r2SCAN+rVV10 run on CoLiK2Br6 (Fm-3m, No. 225) finished: net magnetic moment μ = 0.00 μ_B/atom
HSE06 run on HgPb2Cl6 (P-6, No. 174) finished: calculated direct band gap = 3.10 eV
PBE run on FeV2B7 (R-3m, No. 166) finished: ρ_calc = 5.06 g/cc, energy above the convex hull of competing phases = 34 meV/atom, cohesive energy of the solid = 6.45 eV atom⁻¹, Fermi-level density of states = 0.32 per eV per atom
r²SCAN run on BaSiB2O6 (P1) finished: high-frequency dielectric constant ε_∞ (r2SCAN) = 2.97
r²SCAN run on In2Ag3Na (P6mm, No. 183) finished: ΔE_f = -0.12 eV atom⁻¹
r2SCAN+rVV10 run on Ac2Pm3S4 (P-3m1, No. 164) finished: ΔE_f = -2.06 eV atom⁻¹
HSE06 run on CuI2O6 (P2_1, No. 4) finished: calculated direct band gap = 3.63 eV
r2SCANh run on MgZnOS (P63mc) finished: calculated bandgap energy = 2.68 eV
r²SCAN run on Ho2CaO4 (Fd-3m, No. 227) finished: ρ_calc = 6.62 g/cc
r²SCAN run on Ru3TiZr2Sb3 (I-4m2, No. 119) finished: ΔE_f = -0.62 eV atom⁻¹
r²SCAN run on AgPdMn4 (P4/mmm, No. 123) finished: ρ_calc = 7.89 g/cc, cohesive energy of the solid = 3.50 eV atom⁻¹, Fermi-level density of states = 0.579 per eV per atom
r2SCAN+U+rVV10 run on TlNiO3 (R3) finished: calculated direct band gap = 0.47 eV
r2SCANh run on GaTaO4 (I41md) finished: average volume per atom = 10.8 Å^3/atom
HSE06 run on AlLuO3 (P6_3/mmc, No. 194) finished: calculated bandgap energy = 5.30 eV
r2SCAN+U run on Ni5Te2O12 (R3, No. 146) finished: ΔE_f = -1.12 eV atom⁻¹
PBE run on RuSrSi3 (I4mm, No. 107) finished: ΔE_f = -0.44 eV atom⁻¹